crystal & space group & method & density of states within about 0.2 eV of the Fermi level [states/eV per atom] \\
\hline
WTl$_2$Cl$_6$ & Fm$\bar{3}$m, #225 & r2SCAN meta-GGA & 1.142 \\